r2SCAN meta-GGA predicts that an O atom (bonded to 2 In and 1 Ga; 1.85 Å from the defect) at an O vacancy holding two H (charge +2; as one H on metal and a hydroxyl; the missing O was bonded to 2 Ga and 1 Zn; nearest metals Ga at 1.8 Å, Zn at 1.9 Å, Ga at 2.4 Å, In at 2.8 Å and Zn at 3.6 Å) in amorphous InGaZnO4 quenched at 270 K/ps (remark: not checked against measurements; a learned potential made the glass; includes a lasting rearrangement of the glass; without the cell's charged background, about 0.2 eV higher per unit of positive charge; with the core hole its sign may differ) has an initial-state O 1s core-level shift (CLS) from the mean O binding energy in the defect-free film of 0.13 eV and an initial-state ΔBE(O 1s) vs. the same atom without the defect of 0.43 eV.